DFT results

| Compound | Case | Functional | Remark | Result |
|---|---|---|---|---|
| C substituting for Si at the Σ5 (310)[001] symmetric tilt grain boundary in fluorite CoSi2 | 1.12 at/nm² of solute | RPBE | not checked against measurements; a lower structure may exist | segregation energy at the most favourable site relative to the corresponding bulk CoSi2 site, negative if bound -1.74 eV |
| 6-atom Zn nucleus on H-terminated Si(111) (1 H per top Si) | lowest-lying isomer found, unreacted with the support | GGA-PBEsol | the same calculation in r2SCAN+rVV10 missed its lab check; a larger cell may hold a lower, longer shape; rests on an intact structure that is metastable against reacting with the surface | E_b/n relative to isolated adatoms (positive = attractive) 0.41 eV; energy required to detach a single atom from the cluster onto the bare surface as an isolated adatom 0.64 eV; ΔE per atom relative to bulk metal 1.10 eV; E_b = (E_slab + n E_atom − E_cluster/slab)/n 0.48 eV; energy to split into supported clusters of 4 and 2 atoms 0.80 eV; energy to split into supported clusters of 3 and 3 atoms 0.95 eV |
| amorphous Si3N4 with 4.3 NH2 and 4.3 NH per nm² | reaction N-H* + MoO2Cl2 → N-MoO2Cl* + HCl at a full inhibitor layer of methanesulfonic acid (bound by MeSO3H + NH2* → CH3SO3* + NH3; 3.4 per nm²), 1.16 nm² cell | HSE06-D3(BJ)//r2SCAN+rVV10 | not checked against measurements; its edge-sharing tetrahedra may be unusually reactive; one patch of a glass that a learned potential made; the slab has a lower form | transition-state energy relative to the separated reactants 0.84 eV; transition-state energy relative to the adsorbed state 1.73 eV; energy of the adsorbed products relative to the separated reactants -0.17 eV; reaction energy to the fully separated products, referenced to the separated reactants 0.15 eV |
| gas-phase dissociative ionization e⁻ + SiMe2(NH2)2 → SiMe2(NH2) + NH2⁺ + 2 e⁻ | - | ωB97M-V//ωB97X-D3(BJ) | not checked against measurements | thermochemical threshold at 0 K 15.86 eV |
| vacuum-separated ZrO2 (001) slab containing 6 cation planes and constructed from the non-centrosymmetric orthorhombic structure (space group Pca2_1) | bulk P ∥ c, 2 H2O/face taken up in a 27 Å² cell, P+ and P− faces as cut | PBEsol on r2SCAN+rVV10 geometries | the same calculation in r2SCAN+rVV10 missed its lab check; the film left that phase as it relaxed, and what it became depends on the search; rough, as the bare film leaves this phase | average adsorption energy E_ads per H2O molecule, referenced to the clean slab (negative if favourable) -1.516 eV |
| gas-phase ion-pair formation e⁻ + WCl5(SMe) → WCl5⁻ + SMe⁺ + e⁻ | - | PBE0-D3(BJ)//ωB97X-D3(BJ) | not checked against measurements | thermochemical threshold at 0 K 7.27 eV |
| amorphous InGaZnO4 | O atom (neighbours Ga at 1.80 Å (which has 4 O), Zn at 1.91 Å (4 O), In at 2.18 Å (5 O)), pristine, quenched model 1 | LAK ΔSCF on r2SCAN geometries | not checked against measurements; a learned potential made the glass | ΔBE(O 1s) relative to the O mean in the defect-free film 0.14 eV |
| Si–N bond cleavage by F⁻ in the silicon nitride cluster model Si(NH2)F2-NH2 in aqueous solution | 3 extra explicit H2O, [etchant] = 1 M, associative pathway | ωB97M-V/C-PCM//B3LYP-D4 | this method missed its lab check | G(TS4) − G(separated reactants) for Si–F bond formation at 25 °C 31.5 kJ mol⁻¹; ΔG_IM4 relative to the sum of the isolated reactants (adduct, T = 25 °C) -15.3 kJ mol⁻¹; Gibbs energy of the hydrogen-transfer transition state TS5 referenced to infinitely separated reactants at 25 °C -9.6 kJ mol⁻¹; relative Gibbs energy of intermediate 5 (adduct, 25 °C, separated reactants = 0) -14.2 kJ mol⁻¹; Gibbs energy of the sixth transition state relative to the separated reactants (H transfer, 25 °C) 3.7 kJ/mol; ΔG(INT6) vs. separated reactants (adduct, 25 °C) 1.0 kJ mol⁻¹ |
| cyclo[C(CH2CH3)(SiCl3)CHCHCHCH] adsorbate on IrSi(011) with Si termination (axes b < a < c) | - | RPBE//rev-vdW-DF2 | the same calculation in rev-vdW-DF2 missed its lab check | E_ad (negative = bound) -0.10 eV; formation energy referenced to gas-phase CH4, SiH4, HCl and H2 6.10 eV |
| the gas-phase reaction GaCl2(OMe) → GaCl(OMe) + Cl | - | r2SCAN-D4//PBE0-D3(BJ) | not checked against measurements | bond strength as the dissociation enthalpy at T = 298 K 402.8 kJ mol⁻¹ |
| clean (100) surface of TiN | surface Ti atom (bonded to 5 N, and to O of the adsorbate; 0.1 Å below the adsorbate-free surface's top heavy atom; one of 2 alike) beside intact adsorbed CF3COOH, θ = 0.86 nm⁻² | r2SCAN ΔSCF on r2SCAN+rVV10 geometries | its lab check passed, but had no case like this; at best metastable, as a reacted form is lower | E_B(Ti 2p3/2) − E_B(substrate Ti 2p3/2) 0.07 eV; Ti 2p3/2 BE shift from the substrate line (initial-state part only) 0.15 eV; Ti 2p3/2 XPS shift due to final-state effects, measured from the substrate's own peak -0.08 eV |
| two-atom system of uncharged He and Ge in free space | lowest state found, E(AB) − E(A) − E(B) | scalar-relativistic ωB97M-V | not checked against measurements | interatomic potential at 0.7 Å 54.58 eV; interatomic potential at 0.8 Å 33.21 eV; interatomic potential at 0.9 Å 20.43 eV; interatomic potential at 1 Å 12.77 eV; interatomic potential at 1.1 Å 8.123 eV; interatomic potential at 1.2 Å 5.270 eV |
| clean (10-10)-oriented GaN surface | neutral Si atom on Ga's site, 1.32 nm² slab cell | HSE06-D3(BJ)//r2SCAN+rVV10 | r2SCAN+rVV10 missed its lab check; the reference has a trapped carrier, so it depends on that one's depth | E(top layer) − E(layer 6) -0.28 eV; segregation energy, 6th atomic layer → 2nd atomic layer (negative = favourable) -1.24 eV; segregation energy from the 6th to the 3rd atomic layer, negative if favorable -0.27 eV; segregation energy from the sixth to the fourth atomic layer, negative if favourable -0.37 eV |
| 4H-carborundum | Fe_{C}, 4H, C k site, neutral charge state, off-site Fe (interstitial–vacancy-like), defect concentration 1×10²⁰ cm⁻³, directionally averaged | r2SCAN + T-matrix and Boltzmann transport | this method missed its lab check | k_L (T = 200 K) 252 W/mK; k_L (T = 400 K) 112 W/mK; k_L (T = 600 K) 78.6 W/mK |
| heavily doped GaAs (F-43m) with 3.12% substitution of Ga by Si ([Si] = 6.9×10²⁰ cm⁻³) | periodically doped with neutral impurities, r2SCAN cell parameters from before doping, excluding SOC | r²SCAN | not checked against measurements; the sampled k-points may miss some valleys | ε_F − ε_c 0.722 eV |
| extra Ru atom in porous organosilicate glass (SiCOH) with two methyl groups to three Si | q = 0, mean over supercells | r²SCAN | the glass is a bond-switching model; charge or spin leaves the guest in some cells; an electronic state is unsure; a saddle is unconfirmed | q_Bader(Ru) at the migration saddle 0.40 e; total magnetization at the diffusion saddle point 0.7 μ_B; distance between Ru and the closest neighboring atom in the activated state of migration 1.54 Å; host strain energy at the saddle point of the hop 9.59 eV |
| the Σ31 (7-32)[11-2] symmetric tilt grain boundary in bcc W | - | GGA-PBEsol | not checked against measurements | work of separation, W_sep 5.43 J/m² |
| interstitial H near the interface of HfO2 on In-terminated InP(001) | 0.1 Å into the amorphous HfO2 from interface 2, the lower cation-terminated (001) face of InP against HfO2, bonded to 1 O at charge +1, bonded to 1 O at charge -1, Fermi level at the VBM of InP, against H2 molecules | r²SCAN | one site in one model; includes a wider rearrangement of the stack; the H stays a proton, with its electrons on the stack's own atoms; not checked against measurements | formation energy of the -1 charge state 1.16 eV |
| gas-phase negative ion formation via e⁻ + GaHF → GaH⁻ + F | - | B2GP-PLYP-D3(BJ)//ωB97X-D3(BJ) | not checked against measurements | thermochemical threshold at 0 K 3.99 eV |
| the gas-phase dissociation Ni(PF3)⁺ → Ni + PF3⁺ | - | ωB97M-V//ωB97X-D3(BJ) | not checked against measurements; unsure, as CCSD(T) disagrees; the double hybrid and the other functionals disagree | energy of dissociation at 0 K 5.52 eV |
| gas-phase dissociation SiMe3(CH2tBu) → SiMe2(CH2tBu) + CH3 | - | r2SCAN-D4//ωB97X-D3(BJ) | not checked against measurements | D_0 3.55 eV |
| wurtzite beryllium monoxide | - | HSE06 (partly with r2SCAN force constants) | - | highest phonon frequency ν_max 33.0 THz; directionally averaged slow transverse sound velocity 7.13 km/s; angle-averaged fast transverse acoustic (FTA) wave speed 7.52 km/s; orientation-averaged P-wave velocity V_P 12.3 km/s |
| gas-phase reaction IrCp(CO)(py) → IrCp(py) + CO | py: pyridine | CCSD(T)//PBE0-D3(BJ) | not checked against measurements | bond strength as the dissociation enthalpy at T = 298 K 100.4 kJ mol⁻¹ |
| gas-phase dissociative electron attachment e⁻ + Al(iPr)3 → Al(iPr)2⁻ + iPr | - | PBE0-D3(BJ)//ωB97X-D3(BJ) | not checked against measurements | thermochemical threshold at 0 K 1.87 eV |
| reaction TaI5(g) + 14 AlH(CH3)2(g) → Al3Ta(s) + 15/2 Al(CH3)3(g) + 2 Al(CH3)2I(g) + 3/2 Al(CH3)I2(g) + 7 H2(g) | - | optB88-vdW//rev-vdW-DF2 | this method missed its lab check, putting depositions too far uphill | ΔE_elec of reaction -8.59 eV; ΔG_rxn (200 °C, each gas at 1 bar) -8.84 eV; ΔG_rxn (300 °C, each gas at 1 bar) -8.96 eV; ΔG_rxn (400 °C, each gas at 1 bar) -9.07 eV |
| bare rutile TiO2(110) | reaction Ti(HCOO)2* + HCOOH(g) → Ti(HCOO)3* + H* (on O) at a top Ti atom (originally bonded to 5 O), 1.15 nm² cell | RPBE//r2SCAN+rVV10 | not checked against measurements; a state may be metastable; sensitive to the slab's thickness | energy change on ligand uptake -0.01 eV |
| a-SiO2 slab with 4.1 surface OH per nm² | reaction O-H* + Ru(EtCp)(dmpd) → O-Ru(EtCp)* + Hdmpd (Ru(EtCp)(dmpd) = (2,4-dimethylpentadienyl)(ethylcyclopentadienyl)ruthenium) at a full inhibitor layer of butylphosphonic acid (bound by BuPO3H2 + OH* → PC4H10O3* + H2O; 3.4 per nm²), less one molecule per cell,, 1.45 nm² supercell, gas pressure 10 Pa | transition-state theory on r2SCAN+rVV10 | not checked against measurements; an unconfirmed saddle; one patch of a glass that a learned potential made; the slab has a lower form; with estimated vibrations | log10 of the attempt frequency for reaction from the adsorbed state in s⁻¹ at 250 °C 13.4; log k (base 10, k in s⁻¹) for the surface reaction from the adsorbed state at 250 °C -2.8 |
| NH2/NH3-terminated GaN(0001) (3:1 ratio, one ligand on every top Ga) | etch step *Ga + *NH2 + HF(g) → *Ga-F + NH3(g) (HF turning NH2 into NH3), lateral cell area of 1.05 nm² | r2SCAN+rVV10 | the polar slab has an unscreened field | Ga-F distance in the product between the atoms that were meant to bond 3.59 Å |
| CsCl-structured IrAl(110) on both sides of 7.9 F atoms per square nanometre | written bottom/top, parallel close-packed rows | PBEsol + Landauer transport | the same calculation in r2SCAN missed its lab check on sharp joins of pure metals; an idealized interface; a lower structure may exist | resistance-area product 10.9 fΩ m²; mean electron reflectivity 77.7 %; Landauer conductance per unit area 0.07152 ×10¹⁵ S/m² |
| wurtzite Al0.67Sc0.33N with Ti on 12.5% of the cation sites and compensating vacancies on 4.17% of the cation sites | stress-free, one quasi-random Al24Sc16Ti6N48 cell, lowest unconstrained path found for polarization reversal in 48 formula units | r2SCAN+rVV10 | not checked against measurements; the saddle is unconfirmed | activation barrier for ferroelectric switching 11.4 meV per formula unit |
| breaking of the Ga-As bond in a cluster model of GaAs, Ga(OH)2(H2O)-AsH2, on reaction with H3PO4 in the aqueous phase | 2 added explicit waters, c(etchant) = 1 mol/L, via initial addition of the new group to the metal | PBE0-D3(BJ)/SMD//B3LYP-D4 | this method missed its lab check; in ωB97M-V/SMD it lies below a neighboring minimum, so is no barrier from that side; includes the metal's uptake of water; the metal may hold too few waters | ΔG(TS3, Ga–As cleavage) vs. separated reactants at 25 °C -7.5 kJ mol⁻¹ |
| amorphous gallium-zinc oxide (2:1 Ga:Zn) | O atom (bonded to 2 Ga and 1 Zn; 3.60 Å from the defect) at interstitial H (charge +1; as a hydroxyl; nearest metals Ga at 2.4 Å, Ga at 2.5 Å, Zn at 2.8 Å, Zn at 2.9 Å and Zn at 3.3 Å) | r²SCAN | such values missed their lab check; a learned potential made the glass; includes a lasting rearrangement of the glass | ¹⁷O quadrupolar coupling constant C_Q 3.99 MHz; η_Q 0.58 |